Computed values

Q: What does optB88-vdW//rev-vdW-DF2 give for SiIOH on the Si-terminated (110) surface of Mo$_5$Si$_3$ (remark: the same calculation in rev-vdW-DF2 missed its lab check)?
A: The reaction energy of formation from gaseous H$_2$O, SiH$_4$, HI and H$_2$ is -2.75 eV.